Calculated properties

TiO₂ in the rutile structure with Gd on 2 of the Ti sites and 1 O site left vacant in 16 formula units, most stable of the configurations tested, unstressed, P1 space group | HSE06 on r²SCAN+rVV10 geometries (remark: not checked against measurements; the rutile cell is partly reconstructed; the rutile cell can't hold a distortion that may lower it; 4f levels left out) | calculated band gap: 3.73 eV
tetragonal P42/nmc Hf₀.₅Zr₀.₅O₂ with Sm substituting 18.8% of the cation sites and charge-compensating vacancies on 4.69% of the O sites, σ = 0, single SQS configuration, Hf₁₃Zr₁₃Sm₆O₆₁ | DFT (r2SCAN) (remark: not checked against measurements; the tetragonal cell is distorted, and is tetragonal only on average; nearer to cubic than to tetragonal; 4f levels left out) | calculated band gap (counting any defect levels): 4.27 eV
Zr-doped wurtzite AlN with Zr on 18.8% of cation sites and charge-compensating vacancies on 6.25% of cation sites, zero stress, single Al₃₆Zr₉N₄₈ SQS, homogeneous polarization switching via the nonpolar h-BN-like phase | HSE06 on r²SCAN+rVV10 geometries | calculated band gap (at the transition state): 2.86 eV
wurtzite GaN with 16.7% Dy on the cation sublattice, fully relaxed, one Ga₄₀Dy₈N₄₈ SQS, lowest unconstrained polarization switching pathway found for 48 f.u. | HSE06 on r²SCAN+rVV10 geometries (remark: 4f levels left out) | calculated band gap (at the transition state): 2.84 eV
antipolar orthorhombic (Pbca) ZrO2 with Gd on 12.5% of the cation sites and Nb on 12.5% of the cation sites, stress-free, one quasi-random Zr24Gd4Nb4O64 cell | DFT (r2SCAN) (remark: not checked against measurements; 4f levels left out) | calculated band gap (counting any defect levels): 3.35 eV
hexagonal wurtzite GaN with a cation-site Be fraction of 4.17% and an anion-site O fraction of 4.17%, σ = 0, single SQS configuration, Ga₄₆Be₂N₄₆O₂ | hybrid DFT (HSE06) (remark: this method missed its lab check) | calculated band gap (counting any defect levels): 3.29 eV
rutile TiO2, (100) film strained 25% of the way to the lattice of SnO2, space group Pnn2 | HSE06 on r²SCAN+rVV10 geometries (remark: not checked against measurements) | calculated band gap: 3.42 eV
monoclinic HfO₂ (P21/c) with uncompensated O vacancies on 3.12% of O sites, constrained to polar-phase (111) (ε_biaxial = +2%), own most stable orientation, Hf₃₂O₆₂ per cell | HSE06 on r²SCAN+rVV10 geometries (remark: not checked against measurements) | calculated band gap (counting any defect levels): 2.03 eV
SrHfO₃ (perovskite, 8 f.u.) with 1 Mg-for-Hf and 2 Nb-for-Hf substitutions, lowest-energy arrangement identified, zero stress, space group P-1 | DD-PBE0 on r²SCAN+rVV10 geometries (remark: not checked against measurements) | calculated band gap: 5.02 eV
polar orthorhombic (Pca21) ZrO2 with Ca on 3.12% of the cation sites and compensating vacancies on 1.56% of the O sites, stress-free, one quasi-random Zr31CaO63 cell | HSE06 on r²SCAN+rVV10 geometries (remark: not checked against measurements) | calculated band gap (counting any defect levels): 5.02 eV
anatase TiO2 with 2 La for Ti and 2 interstitial H in 8 formula units, lowest arrangement found, stress-free, space group P-1 | DD-PBE0 on r²SCAN+rVV10 geometries (remark: not checked against measurements; the anatase cell is partly reconstructed) | calculated band gap: 4.39 eV
wurtzite AlN with 25% In on the cation sublattice, σ = 0, single SQS configuration, Al₃₆In₁₂N₄₈ | HSE06 on r²SCAN+rVV10 geometries (remark: this method missed its lab check) | calculated band gap (counting any defect levels): 3.70 eV
vacancy-compensated Ca-doped Pca2₁ ZrO₂, Ca on 6.25% of cation sites and vacancies on 3.12% of O sites, zero external stress, single Zr₃₀Ca₂O₆₂ SQS cell, concerted ferroelectric switching by O migration across the cation layers via Pbcm | HSE06 on r²SCAN+rVV10 geometries (remark: the polar phase is strongly distorted) | calculated band gap (at the transition state): 4.71 eV
polar orthorhombic (Pca21) HfO2 with B on 6.25% of the cation sites and compensating vacancies on 1.56% of the O sites, stress-free, one quasi-random Hf30B2O63 cell, uniform polarization reversal through the tetragonal structure | HSE06 on r²SCAN+rVV10 geometries (remark: the tetragonal structure is distorted) | calculated band gap (at the transition state): 5.78 eV
planar-constrained hexagonal h-Al₀.₇₅Sc₀.₂₅N with 8.33% of the cations replaced by Ga, in-plane lattice fixed to that of wurtzite (0001) at -3% biaxial strain, one Al₃₂Sc₁₂Ga₄N₄₈ special quasirandom structure | r²SCAN+rVV10 (remark: the same calculation in HSE06 missed its lab check) | calculated band gap (counting any defect levels): 2.43 eV
stack of α-In2Se3 (fourfold side down), α-In2Se3 (fourfold side up) and α-In2Se3 (fourfold side down) (bottom to top) in AbBcA BaCcB CaAbC stacking, registry given bottom first, anions in caps | rev-vdW-DF2 (remark: not checked against measurements) | calculated band gap: 0.35 eV
anatase TiO₂ co-doped with 2 Ta on Ti and 2 N on O sites per 8 formula units, most stable of the configurations tested, unstressed, P2221 space group | HSE06 on r²SCAN+rVV10 geometries (remark: not checked against measurements) | calculated band gap: 2.37 eV
layered hexagonal (held flat) Ga0.75Sc0.25N with Y on 12.5% of the cation sites, stress-free, one quasi-random Ga30Sc12Y6N48 cell | HSE06 on r²SCAN+rVV10 geometries (remark: this method missed its lab check) | calculated band gap (counting any defect levels): 2.53 eV
180° ferroelectric domain wall parallel to (100) in the polar orthorhombic (Pca2_1) phase of Hf₀.₅Zr₀.₅O₂, with the tetragonal pattern kept and the polar layers in register, cations ordered in planes that alternate along c, at -3% biaxial strain across the polar axis | r²SCAN+rVV10 (remark: not checked against measurements) | calculated band gap (of a single domain, on the supercell's k-mesh): 4.48 eV | calculated band gap (with the walls, on the supercell's k-mesh): 4.15 eV | VBM shift relative to a single domain: 0.16 eV | conduction band edge relative to a single domain's: -0.17 eV
lutetium and tantalum co-doped HfO₂, monoclinic P21/c polymorph, 6.25% and 6.25% of cation sites respectively, σ = 0, single SQS configuration, Hf₂₈Lu₂Ta₂O₆₄ | hybrid DFT (HSE06) (remark: not checked against measurements) | calculated band gap (counting any defect levels): 5.25 eV
180° domain wall parallel to (11-20) in SiC (wurtzite, P6_3mc), armchair polarity inversion boundary | r²SCAN+rVV10 (remark: not checked against measurements; small changes of the gap are unreliable) | calculated band gap (of a single domain, on the supercell's k-mesh): 2.61 eV | calculated band gap (with the walls, on the supercell's k-mesh): 2.70 eV | VBM shift relative to a single domain: 0.02 eV | conduction band edge relative to a single domain's: 0.11 eV
planar-constrained hexagonal h-Al₀.₆₇Sc₀.₃₃N with 8.33% of the cations replaced by Y, in-plane lattice fixed to that of wurtzite (0001) at 0% biaxial strain, one Al₂₈Sc₁₆Y₄N₄₈ special quasirandom structure | r²SCAN+rVV10 (remark: the same calculation in HSE06 missed its lab check) | calculated band gap (counting any defect levels): 1.46 eV
orthorhombic Pca2₁ HfO₂, (001) epitaxial film, in-plane biaxial strain +1% | HSE06 on r²SCAN+rVV10 geometries (remark: not checked against measurements) | calculated band gap: 6.14 eV
La–Sc co-doped polar o-phase HfO₂ (Pca2_1) with La on 6.25% and Sc on 6.25% of cation sites, compensated by vacancies on 3.12% of O sites, zero external stress, single Hf₂₈La₂Sc₂O₆₂ SQS cell, concerted ferroelectric switching by O migration across the cation layers via Pbcm | HSE06 on r²SCAN+rVV10 geometries | calculated band gap (at the transition state): 4.80 eV